DFT results

When a near-interface Ga dangling bond backed by three N, Si3N4 on the polar faces of GaN (0.6 Å into the GaN from interface 1, the Ga face, (0001), of GaN against Si3N4, total charge 0, reaction: Ga• + H2 → Ga-H + H) is calculated with r²SCAN+rVV10 (remark: one path at one site in one model; the released atom ends up bonded, not free; an end point may not be fully relaxed; not checked against measurements), the ΔEFS vs. DB⁰ + H2(g) is 0.97 eV and the reaction energy from isolated reactants to isolated products is 1.09 eV.
We ran LDA on La/Ga co-doped Hf0.5Zr0.5O2 (6.25/6.25 cat.%, antipolar o-phase, Pbca) with 3.12% of its O sites vacant for charge balance (zero pressure, one Hf14Zr14La2Ga2O62 SQS) (remark: not checked against measurements) and found that its minimum pseudocubic lattice parameter is 5.012 angstrom, its middle pseudocubic lattice parameter is 5.069 angstrom and its length of the longest pseudocubic cell edge is 5.160 angstrom.
We ran DD-RSH-CAM on a substitutional vanadium impurity at the B site in h-BN [P63/mmc] (remark: a charge may not be stable; this method missed its lab check) and found that its lowest stable charge state q is -2 e.
We ran ωB97M-V//r²SCAN+rVV10 on an inhibitor layer of pyrrole (bound by pyrrole → C4H4N* + H*, opening a bond of the surface) on a-Si3N4 with 4.3 NH2/nm² and 4.3 NH/nm² (slab cell with a surface area of 1.16 nm²) (remark: r2SCAN+rVV10 missed its lab check on layers' densities and losses; one more molecule would fit; one patch of a glass that a learned potential made; sensitive to the site; the slab has a lower form; this layer may not form) and found that its ΔE per molecule added, θ = 0.9 → 1.7 nm⁻² is -1.18 eV and its ΔE per molecule added, θ = 1.7 → 2.6 nm⁻² is -0.02 eV.
We ran HISS on a V(Si) center in Si-I (spin magnetic moments of 1 and 0 μB in charge states +1 and 0, respectively) (remark: the spin is unsure; a lower electronic state was found; may be wrong, to judge by measurements; such values missed their lab check) and found that its effective vibrational energy ħΩ of the charge +1 state along the +1/0 configuration coordinate is 17 meV, its Franck–Condon shift dFC in charge state 0, from the geometry of charge state +1 is 0.61 eV, its Huang–Rhys factor in charge state 0, starting from the geometry of charge state +1 is 41 and its effective vibrational energy ħΩ of the charge 0 state along the +1/0 configuration coordinate is 15 meV.
When the reaction ZnCl* + F* + HCl(g) → ZnCl2* + HF(g) at a top Zn atom (originally bonded to 5 F) on ZnF2 surface with (110) orientation (A = 1.65 nm² per surface cell) is calculated with r²SCAN+rVV10 (remark: not checked against measurements; a state may be metastable), the reaction energy of ligand uptake is -0.30 eV.
We ran one-shot HSE06 on r²SCAN+rVV10 orbitals and geometries on a free-standing (001) film of 6 cation layers cut from β (C2/m) Ga2O3 (indexed on a 12.2 × 3.0 × 5.8 Å cell, 2×1 cell, with 2 × (O replaced by 2 F) on each face per 37 Å² cell) (remark: this method missed its lab check; the k-mesh can miss a band edge) and found that its ionisation energy I from bulk Ev (mean of top and bottom faces) is 11.11 eV.
We ran HISS on In on Zr's site in monoclinic ZrO2 [P21/c] (net spin 1 μB at charge 0 and 0 μB at charge -1) (remark: the same atoms are lower as another defect; such barriers missed their lab check, and real ones can be far lower) and found that its electron capture barrier Eb (classical, CCD, initial charge state q = 0) is 1.83 eV.